Calculated properties

- 4H-SiC (space group P6₃mc) with 1.56% of the Si atoms replaced by In (7.6×10²⁰ cm⁻³), neutral dopants periodically arranged on hexagonal sites (4 C neighbors, symmetry 3m), undoped lattice constants from r2SCAN, SOC omitted: TASK on r2SCAN geometries (remark: not checked against measurements; another form is close in energy, and other methods may prefer it; its carriers are neither clearly free nor bound) doping-induced conduction band edge shift (aligned at the host cores) 0.055 eV, remaining spectral weight at the bottom of the conduction band 98 %, In contribution to the conduction band minimum 0.9 %, Ec(minority spin) − Ec(majority spin) 0.001 eV